First-principles data

non-crystalline InGaZnO4 formed by cooling at 3 kelvin per picosecond, O atom (neighbours Ga at 1.88 Å (which has 4 O), Zn at 2.00 Å (3 O), Zn at 2.10 Å (4 O), In at 2.18 Å (5 O); 2.97 Å from the defect) at an O vacancy (charge +2; the missing O was bonded to 1 In, 1 Ga and 2 Zn; nearest metals Zn at 2.2 Å, In at 2.5 Å, Ga at 2.7 Å, Zn at 3.0 Å and In at 3.5 Å) by r²SCAN with a full core hole (remark: such values missed their lab check; a learned potential made the glass; includes a lasting rearrangement of the glass) => oxygen K-edge absorption threshold shift ΔE relative to the same atom in the absence of the defect 0.29 eV, defect-induced shift of the same atom's O K-edge absorption centroid -0.04 eV
amorphous SiO2 with 4.1 OH per nm², band of the Si-O stretch of OH bonded to Si (mixed with the bend of OH bonded to Si; motion of the slab's own bonds; the higher in wavenumber of 2 such; one mode per cell) at the reacting site after the step O-H* + O-HfCl3* → (O)2HfCl2* + HCl (earlier: HfCl4 binds at O-H and loses Cl as HCl), 1.5 nm² cell by DFT-PBEsol (remark: not checked against measurements; one small patch, and a learned potential made the glass; the product may have lower forms) => per-cell infrared absorption intensity for light polarized normal to the surface 32 km/mol